Calculated properties

The (110) facet of K2PdF4 (potassium tetrafluoropalladate(II)) in C2/m (d_slab = 15.0 Å) was studied in LDA, where its E_vac − E_VBM equals 4.8 eV.

Within r2SCAN+D3(BJ), the (001) facet of RbNaMgO2 (rubidium sodium magnesium oxide) in C2/c (d_slab = 4.6 Å) is found to have an E_vac − E_VBM of 3.4 eV.

Within MS2, an isolated sheet of PoBiBr in P3m1 (1-layer) (remark: doubtful) is found to have an E_vac − E_VBM of 5.3 eV.

the (010) ordered Ge0.5Si0.5O2 surface in Cmmm (d_slab = 15.3 Å) was studied in HSEsol, where its E_vac − E_VBM equals 8.9 eV.

An isolated sheet of HfTeSe4 was studied in AM05, where its E_vac − E_VBM equals 5.6 eV.

the (010) Pt2TaSe3Te3 surface in Cm (d_slab = 7.7 Å) was studied in r2SCAN, where its E_vac − E_VBM equals 5.2 eV.

Within PBEsol, a neutral At antisite on the Cd site (At_Cd) in a sheet of CdAt2 (36-site supercell) is found to have an E_vac − E_VBM of 5.1 eV.

Within HSE06, the (11-20) ordered In0.2Ga0.8As0.4Sb0.6 surface in R3m (d_slab = 6.4 Å) is found to have an E_vac − E_VBM of 5.1 eV.

The (10-10) surface of Zn3SeTe2 in P63mc (10.9 Å film) was studied in r2SCAN, where its E_vac − E_VBM equals 5.4 eV.

the (100) orthorhombic beryllium silicon nitride surface in Pna21 (d_slab = 12.4 Å) was studied in BEEF-vdW, where its E_vac − E_VBM equals 6.0 eV.

Within HSE06+D3, an isolated sheet of Sb3AsSe6 in P21/m (1-layer) is found to have an E_vac − E_VBM of 5.4 eV.

The (11-20) facet of NaBeSb (sodium beryllium antimonide) in P63/mmc (d_slab = 8.3 Å) was studied in PBEsol, where its E_vac − E_VBM equals 4.6 eV.